DFT results

According to MS0, Ge substituting for N in LiBeN [P21/c] (1 in 16) has a net spin moment of the cell of 1 μB and a largest spin moment on one atom of 0.302 μB.
According to DFT-HSE06, the AgInGeO4 (100) surface [I-4, #82] (5.4 Å thick) has an electron affinity of 5.44 eV.
At the GW (G₀W₀@HSE06) level, PbTi3O7 [P2_1/m, #11] shows a median energy of the optical transitions of 8.402 eV.
According to N12, the InCu3O2 (110) surface [Cmce, #64] (6.9 Å thick) has an ionization energy of 4.47 eV.
At the DFT-HSE06 level, the CaLaPdAu (110) surface [F-43m, #216] (12.7 Å thick) (remark: doubtful: it includes the strain energy of another functional's geometry) shows a surface energy of 0.77 J/m2.
At the DFT-PBEsol level, Mg2Cd4Se3S2Te [Cm, #8] shows an energy of formation of -0.74 eV/atom.
According to r2SCAN+SOC, YScAgCu [P4mm, #99] has a density of states within about 0.4 eV of the Fermi level of 0.719 states/eV per atom.
According to DFT (LDA), C54 TiGe2 has a density of states within about 0.2 eV of the Fermi level of 0.350 states/eV per atom.